Simulation summary

non-spin-polarized r²SCAN+rVV10//rev-vdW-DF2 in VASP predicts that the reaction CNH2* → NH2* + C* on NiSi(010) (remark: the same calculation in rev-vdW-DF2 missed its lab check; these minima needn't be the lowest) has a forward energy barrier measured from the nearest reactant-side minimum along the reaction path of 0.519 eV and a reverse activation barrier from the local minimum immediately after the transition state of 1.476 eV.